Computed values

At the PBEsol level, a single Si adatom on Ti(0001) (remark: the program warned about an electronic state) shows an energy change on exchange with a surface atom of -0.822 eV.

According to r2SCAN+rVV10, one adsorbed W atom on an Al(111) substrate (remark: functionals disagree on its spin) has an energy change on exchange with a surface atom of -3.461 eV.

At the r2SCAN+rVV10 level, a single Cu adatom on the Mo(110) surface alloy with 25 at.% Pt in the outermost layer (remark: the added element's arrangement is assumed) shows an energy change on exchange with a surface atom of -0.038 eV.

At the PBEsol level, a single Mo adatom on the Ru(0001) surface alloy with 25 at.% In in the outermost layer (remark: the added element's arrangement is assumed) shows an energy change on exchange with a surface atom of -1.304 eV.

At the r2SCAN+rVV10 level, a single Mo adatom on Ta(110) with Ga in a quarter of its top layer (remark: the added element's arrangement is assumed) shows an energy change on exchange with a surface atom of -1.101 eV.

At the r2SCAN+rVV10 level, a W self-adatom on W(110) with 25 at.% Mg in the outermost layer (remark: the added element's arrangement is assumed) shows an energy change on exchange with a surface atom of -2.189 eV.

According to r2SCAN+rVV10, a single Ir atom adsorbed on Cu(110) at a biaxial strain of −3% (remark: the adatom is metastable, as it's lower once it enters or rearranges the surface; the adatom is partly embedded, or the surface buckles under it) has an energy change on exchange with a surface atom of 0.014 eV.

According to RPBE, a single Mo adatom on Co(0001) with Mg in a quarter of its top layer (remark: the adatom is metastable, as it's lower once it enters or rearranges the surface; the added element's arrangement is assumed) has an energy change on exchange with a surface atom of -0.325 eV.

At the PBEsol level, one adsorbed Mo atom on an Rh(110) substrate (remark: the adatom is metastable, as it's lower once it enters or rearranges the surface) shows an energy change on exchange with a surface atom of -0.697 eV.

According to r2SCAN+rVV10, an isolated Ru adatom on 2 ML of pseudomorphic Cu on Ir(111) (remark: the adatom is metastable, as it's lower once it enters or rearranges the surface; it's partly embedded in the top layer; the added element's arrangement is assumed) has an energy change on exchange with a surface atom of -0.776 eV.

At the PBEsol level, a single Mo adatom on Zr(0001) (remark: functionals disagree on its spin) shows an energy change on exchange with a surface atom of -1.209 eV.

According to PBEsol, one adsorbed Pd atom on an Pt(110) substrate has an energy change on exchange with a surface atom of 0.113 eV.